Computed values

| Formula | Case | Theory | Remark | Result |
|---|---|---|---|---|
| zinc blende ZnO with Na on 16.7% of the cation sites and Al on 16.7% of the cation sites | stress-free, one quasi-random Zn32Na8Al8O48 cell | HSE06 on r2SCAN+rVV10 geometries | not checked against measurements | E − Ewz 5.4 meV per formula unit |
| the reaction Si2H6* → 2 SiH3* on Si-terminated tetragonal MoSi2(112) precovered with 16.9 Si per nm² | 1.24 nm² cell | r2SCAN+rVV10//rev-vdW-DF2 | the same calculation in rev-vdW-DF2 missed its lab check on clean surfaces' barriers; the layer has a lower arrangement that the search missed; the surface itself rearranges; counts from the reactant's rearranged layer | ETS relative to the gas-phase reactant 0.41 eV; TS energy shift, covered minus clean surface, gas-referenced 0.26 eV |
| clean NiSi(010) (Pnma setting, b the shortest axis) | C atom (bonded to O and Co, and to Si of the surface) of intact adsorbed CoCp(CO)2, coverage 0.89 per nm² | r2SCAN+rVV10 | the thin slab distorts; the surface is metastable, as it has a lower form; partly dissociated, with a bond stretched by over 18%; a bond of the surface opens | length of the C–O bond 1.18 angstrom; length of the C–Co bond 1.83 angstrom; length of the C-Si bond to the substrate 1.98 angstrom; height h above the top non-H atom of the adsorbate-free slab 1.8 angstrom |
| a-SiO2 functionalized with OH at 4.1 groups/nm² | Sn atom (in C4H12N2Sn; bonded to 2 N, and to 2 O of the surface) of the adsorbed product of the step O-H* + O-Sn(NMe2)3* → (O)2Sn(NMe2)2* + HNMe2 (earlier: Sn(NMe2)4 binds at O-H and loses NMe2 as HNMe2), coverage 0.69 per nm² | r2SCAN ΔSCF on r2SCAN+rVV10 geometries | its lab check passed, but had no case like this; one small patch, and a learned potential made the glass; the surface is metastable, as it has a lower form; its calibration, in a metal, may not carry over; the product may have lower forms | Sn 3d5/2 binding energy (referenced to the vacuum level of the adsorbate-free surface, calibrated to one measured line) 493.24 eV |